{"formula": "m-HfO2", "case": "In_Hf–In_Hf pair, charge -1, spin 1/2, about C1 symmetry, nucleus: Hf with 7 O at 2.04 to 2.27 Å, 4.78 Å from the atom with the most spin", "xc": "DD-PBE0 on HSE06 geometries", "remark": "this charge is never the stable one; the isotropic part lacks core polarization", "¹⁷⁷Hf isotropic hyperfine parameter a_iso [MHz]": 1.60, "¹⁷⁷Hf anisotropic hyperfine parameter b (A∥ = a + 2b) [MHz]": 0.67}
{"formula": "ordered Hf0.5Zr0.5O2", "sg": "Pc", "case": "La_Hf–V_O pair, polar orthorhombic phase, Hf and Zr in alternate (001) planes, charge -2, spin 1/2, on the O site with 2 Hf and 1 Zr at a mean 2.11 Å, about C1 symmetry, nucleus: Hf with 6 O at 2.06 to 2.27 Å, 3.36 Å from the atom with the most spin", "xc": "DD-PBE0 on HSE06 geometries", "remark": "hardly checked against measurements for such a metal; the isotropic part lacks core polarization", "¹⁷⁷Hf isotropic hyperfine parameter a_iso [MHz]": -24.1, "¹⁷⁷Hf anisotropic hyperfine parameter b (A∥ = a + 2b) [MHz]": 2.43}